Calculated properties

formula	space group	theory	energy of formation [eV per atom]
V₂MoO₈	Pc	r2SCAN+rVV10	-2.3
CaPdF₄	I4/mcm	r2SCAN	-2.8
NaNi₂MnO₆	C2	r2SCAN	-1.5
Pr₂Ti₂O₅S₂	I4/mmm	HSE06	-3.0